Calculated properties

[HSE06 on r2SCAN geometries] InGaZnO₄ in a low-density amorphous state at 5.53 g/cm³, Ga atom (bonded to 4 O; 4.00 Å from the defect) at interstitial H (charge +1; as a hydroxyl; nearest metals Ga at 2.3 Å, In at 2.8 Å, In at 2.9 Å, In at 3.2 Å and In at 3.3 Å) (remark: such values missed their lab check; a learned potential made the glass): gallium-71 quadrupolar coupling C_Q = 18.6 MHz